DFT results

| Formula | Space group | System | Method | Average surface formation energy [J m-2] | Mean tensile surface stress τ (in-plane average) [N/m] |
|---|---|---|---|---|---|
| Sr3EuRhO6 | R-3c | (02-21) surface, ending in O over O, SrEuO (out of SrEuO2) and O and, on the other side, ending in O (out of SrEuO2) over Sr2Rh, O, O and SrEuO2 | r²SCAN | 1.38 | 0.4 |
| Co7W | P-6m2, #187 | (0001) face, terminated by WCo3 over 4 Co and, on the other side, terminated by 4 Co over WCo3 | r²SCAN | 2.35 | 3.1 |
| Ca4BiSbO | I4mm | (101) surface, ending in Ca over Sb and, on the other side, ending in CaO over Ca | r2SCAN+rVV10 | 0.91 | 0.0 |
| ordered GaSb0.75As0.25 | P-43m, #215 | (2 1 0) face, terminated by Ga over 2 Sb and, on the other side, terminated by Ga over SbAs | r2SCAN+rVV10 | 0.88 | 2.0 |
| VZnSF5 | P-1, #2 | (0 1 0) face, terminated by S over 2 F and, on the other side, terminated by 3 F over V | r²SCAN | 0.33 | 0.3 |
| CrTa2B2 | P4/mbm, #127 | (1 0 0) face, terminated by Cr over B and, on the other side, terminated by B over Ta | r²SCAN | 3.99 | 3.1 |
| ordered GeTe0.5S0.5 | P21/m, #11 | (0 0 1) face, terminated by Te over Ge and, on the other side, terminated by S over Ge | r²SCAN | 0.15 | 0.3 |
| Dion–Jacobson Ta2NdRbO7 | P4/mmm, #123 | (1 0 0) face, terminated by RbNdO2 over Ta2O5 and, on the other side, terminated by Ta2O5 over RbNdO2 | r²SCAN | 0.80 | -0.2 |